DFT results

WRu4Co3 [Cmm2], at 1.5 GPa
functional: r²SCAN
total magnetic moment per atom: 0.44 Bohr magnetons per atom

RhScGe [#189], +1.6% axial strain along [112̄0] at fixed cross-section
functional: HSE
density of electronic states g(E) within roughly 0.2 eV on either side of the Fermi level: 0.255 states/eV per atom
elastic strain energy: 3.475 meV per atom
uniaxial normal stress (compression negative): 4.184 GPa

Ni₃SrB [#74]
functional: MACE-MPA-0 (machine-learned potential)
E_form: -0.25 eV per atom

Zn₇Cu [#166]
functional: GGA-PBEsol
unit cell dimension a: 5.400 Å
length of lattice vector c: 12.92 Å
crystal density: 7.959 g/cm^3
avg. NN distance rNN: 2.658 Å

Ga₇AlP₄Bi₄ [#160]
functional: SevenNet-l3i5 (machine-learned potential)
shear modulus (VRH average): 20.27 GPa
E_Hill: 53.69 GPa
elastic modulus C11: 74.17 GPa
elastic modulus C12: 35.82 GPa
elastic modulus C13: 36.96 GPa
elastic modulus C33: 93.55 GPa

Au₅MnSb [#123]
functional: LDA
orbital part of the moment on the most strongly magnetic element: -0.034 Bohr magnetons
Hill-averaged Poisson ratio: 0.404
speed of sound (longitudinal, polycrystalline): 3.385 km s⁻¹
speed of sound (shear waves, polycrystal): 1.361 km s⁻¹
elastic Debye temperature θD: 174.0 K

Y₃Se₄ [#166]
functional: r²SCAN+rVV10
E_form: -2.09 eV per atom

MgLa3Fe [Pm-3m]
functional: MACE-MPA-0 (machine-learned potential)
speed of sound (longitudinal, polycrystalline): 3.518 km s⁻¹
speed of sound (shear waves, polycrystal): 1.753 km s⁻¹
elastic Debye temperature θD: 186.2 K